* Cd3Mg2S4Se (Imm2), +1.5% (001) biaxial strain, out-of-plane dimension fixed: r²SCAN (remark: without LO-TO splitting) highest zone-center phonon frequency 357 cm-1
* Zr-Au-In compound ZrAuIn (P6_3/mmc): mTASK density of states within about 0.2 eV of the Fermi level 0.277 states/eV per atom